DFT results

2H-Si, +1.2% uniaxial strain along [1-100]; SCC-DFTB (tight binding); lowest zone-centre optic mode frequency (negative when imaginary) 125.0 cm^-1
Bi<sub>3</sub>SbSe<sub>3</sub>Te<sub>3</sub> (Cm); SevenNet-l3i5 (machine-learned potential); E<sub>form</sub> -0.3 eV/atom